B2GP-PLYP-D3(BJ)//ωB97X-D3(BJ) run on dissociative ionization of gas-phase FeOBr2 by electron impact to give FeBr2⁺ + O + 2e⁻ (remark: not checked against measurements; the double hybrid and the other functionals disagree; spin-contaminated) finished: 0 K thermochemical threshold energy = 11.25 eV
PBE0-D3(BJ)//ωB97X-D3(BJ) run on gas-phase dissociative ionization e⁻ + Ga(iPr)3 → Ga(iPr)2⁺ + iPr + 2 e⁻ (remark: not checked against measurements) finished: 0 K thermochemical threshold energy = 8.23 eV
PBE0-D3(BJ)//ωB97X-D3(BJ) run on formation of the In(NCO)2⁺/NCO⁻ ion pair in electron collisions with free In(NCO)3 molecules (remark: not checked against measurements) finished: 0 K thermochemical threshold energy = 8.15 eV
CCSD(T)//ωB97X-D3(BJ) run on electron-induced fragmentation of gas-phase GaO into O⁺, a neutral gallium atom and 2 outgoing electrons (remark: not checked against measurements) finished: 0 K thermochemical threshold energy = 17.64 eV
PBE0-D3(BJ)//ωB97X-D3(BJ) run on gas-phase dissociative ionization e⁻ + SbMe2(SMe) → SbMe(SMe)⁺ + CH3 + 2 e⁻ (remark: not checked against measurements) finished: 0 K thermochemical threshold energy = 9.35 eV
B2GP-PLYP-D3(BJ)//ωB97X-D3(BJ) run on dissociative electron attachment to gas-phase (LiCl)2 yielding LiCl⁻ and LiCl (remark: not checked against measurements) finished: 0 K thermochemical threshold energy = 1.63 eV
B2GP-PLYP-D3(BJ)//ωB97X-D3(BJ) run on electron-impact ion-pair formation of Mn⁺ and H⁻ from gas-phase MnH (remark: not checked against measurements; a ground state's spin is unsure) finished: 0 K thermochemical threshold energy = 8.30 eV
r2SCAN-D4//ωB97X-D3(BJ) run on the gas-phase ion-pair formation e⁻ + OsH → Os⁺ + H⁻ + e⁻ (remark: not checked against measurements) finished: 0 K thermochemical threshold energy = 10.32 eV
r2SCAN-D4//ωB97X-D3(BJ) run on capture of a free electron by vapor-phase GaCl2(OH) with dissociation to GaCl2⁻ + OH (remark: not checked against measurements) finished: 0 K thermochemical threshold energy = 1.14 eV
PBE0-D3(BJ)//ωB97X-D3(BJ) run on gas-phase ion-pair formation e⁻ + Ti(MeCp)Br3 → Ti(MeCp)Br2⁺ + Br⁻ + e⁻ (remark: not checked against measurements) finished: 0 K thermochemical threshold energy = 7.19 eV
B2GP-PLYP-D3(BJ)//ωB97X-D3(BJ) run on gas-phase ion-pair formation e⁻ + Ti(SiMe3)Cl3 → TiCl3⁻ + SiMe3⁺ + e⁻ (remark: not checked against measurements) finished: 0 K thermochemical threshold energy = 6.25 eV
ωB97M-V//ωB97X-D3(BJ) run on gas-phase dissociative electron attachment e⁻ + Zn(vinyl)2 → Zn(vinyl) + C2H3⁻ (remark: not checked against measurements) finished: 0 K thermochemical threshold energy = 2.83 eV
r2SCAN-D4//ωB97X-D3(BJ) run on the gas-phase dissociative electron attachment e⁻ + MoCl3(OiPr) → MoCl3 + OiPr⁻ (remark: not checked against measurements) finished: 0 K thermochemical threshold energy = 1.82 eV
ωB97M-V//ωB97X-D3(BJ) run on gas-phase dissociative ionization e⁻ + tBuSH → tBu⁺ + SH + 2 e⁻, parent molecule: tert-butanethiol (remark: not checked against measurements) finished: 0 K thermochemical threshold energy = 9.66 eV
CCSD(T)//ωB97X-D3(BJ) run on appearance of Cl⁺ from gaseous WCl6 under electron impact (co-products: WCl5 + 2 e⁻) (remark: not checked against measurements; some of this molecule's thresholds have a large triples correction) finished: 0 K thermochemical threshold energy = 14.97 eV
CCSD(T)//ωB97X-D3(BJ) run on dissociation of an isolated CFClI molecule into CFCl and I⁻ upon capture of a free electron (remark: not checked against measurements) finished: 0 K thermochemical threshold energy = -1.79 eV
ωB97M-V//ωB97X-D3(BJ) run on the gas-phase dissociative ionization e⁻ + Ta(SiH3)Cl4 → TaCl4⁺ + SiH3 + 2 e⁻ (remark: not checked against measurements) finished: 0 K thermochemical threshold energy = 9.11 eV
r2SCAN-D4//ωB97X-D3(BJ) run on the gas-phase dissociative ionization e⁻ + TaFCl4 → TaCl4 + F⁺ + 2 e⁻ (remark: not checked against measurements) finished: 0 K thermochemical threshold energy = 23.03 eV
r2SCAN-D4//ωB97X-D3(BJ) run on gas-phase dissociative ionization e⁻ + MoCpCl(CO)2 → MoCpCl(CO) + CO⁺ + 2 e⁻ (remark: not checked against measurements; a ground state's spin is unsure) finished: 0 K thermochemical threshold energy = 15.56 eV
PBE0-D3(BJ)//ωB97X-D3(BJ) run on dissociative electron attachment to gas-phase SnHCl yielding SnCl⁻ + H (remark: not checked against measurements) finished: 0 K thermochemical threshold energy = 1.04 eV
r2SCAN-D4//ωB97X-D3(BJ) run on the gas-phase dissociative electron attachment e⁻ + ZnEt(NMe2) → Zn(NMe2)⁻ + C2H5 (remark: not checked against measurements) finished: 0 K thermochemical threshold energy = 1.37 eV
B2GP-PLYP-D3(BJ)//ωB97X-D3(BJ) run on gas-phase dissociative ionization e⁻ + Sn(CH2tBu)Cl3 → SnCl3⁺ + CH2tBu + 2 e⁻ (remark: not checked against measurements) finished: 0 K thermochemical threshold energy = 11.58 eV
PBE0-D3(BJ)//ωB97X-D3(BJ) run on the gas-phase dissociative electron attachment e⁻ + Si(NH2)(OMe) → Si(NH2) + OCH3⁻ (remark: not checked against measurements) finished: 0 K thermochemical threshold energy = 2.98 eV
r2SCAN-D4//ωB97X-D3(BJ) run on dissociative electron attachment to gas-phase RuFCl2 yielding RuCl2⁻ + F (remark: not checked against measurements) finished: 0 K thermochemical threshold energy = 1.23 eV
r2SCAN-D4//ωB97X-D3(BJ) run on the gas-phase ion-pair formation e⁻ + Sb(OH)3 → Sb(OH)2⁺ + OH⁻ + e⁻ (remark: not checked against measurements) finished: 0 K thermochemical threshold energy = 9.56 eV
ωB97M-V//ωB97X-D3(BJ) run on reaction SnH2F(g) + e⁻ → SnH2⁺(g, loosely bound complex) + F(g) + 2e⁻ (remark: not checked against measurements) finished: 0 K thermochemical threshold energy = 11.59 eV
B2GP-PLYP-D3(BJ)//ωB97X-D3(BJ) run on gas-phase ion-pair formation e⁻ + InCl2(OPh) → InCl(OPh)⁺ (rearranged) + Cl⁻ + e⁻ (remark: not checked against measurements) finished: 0 K thermochemical threshold energy = 7.60 eV
CCSD(T)//ωB97X-D3(BJ) run on the gas-phase dissociative ionization e⁻ + CH3Br → CH3⁺ + Br + 2 e⁻ finished: 0 K thermochemical threshold energy = 12.71 eV
PBE0-D3(BJ)//ωB97X-D3(BJ) run on the gas-phase dissociative ionization e⁻ + RhClBr → RhBr + Cl⁺ + 2 e⁻ (remark: not checked against measurements) finished: 0 K thermochemical threshold energy = 16.12 eV
CCSD(T)//ωB97X-D3(BJ) run on the gas-phase dissociative ionization e⁻ + SiClBr3 → SiClBr2 + Br⁺ + 2 e⁻ (remark: not checked against measurements) finished: 0 K thermochemical threshold energy = 15.47 eV
PBE0-D3(BJ)//ωB97X-D3(BJ) run on gas-phase ion-pair formation e⁻ + BF3(OMe2) → BF2(OMe2)⁺ + F⁻ + e⁻ (remark: not checked against measurements) finished: 0 K thermochemical threshold energy = 9.01 eV
ωB97M-V//ωB97X-D3(BJ) run on gas-phase dissociative ionization e⁻ + Si(OMe)3(OPh) → Si(OMe)3⁺ + OPh + 2 e⁻ (remark: not checked against measurements) finished: 0 K thermochemical threshold energy = 10.59 eV